[r2SCAN+rVV10 on rescaled PBEsol geometries] Pt (Fm-3m), densely packed step exposing a triangular microfacet (step B) on the (111) facet, 1 ML high, unreconstructed (remark: this method missed its lab check; run without spin, though a magnetic state lies lower): step formation energy per length (extrapolated to an isolated step from terraces 5.6 to 15.2 Å wide) = 86.4 meV/Å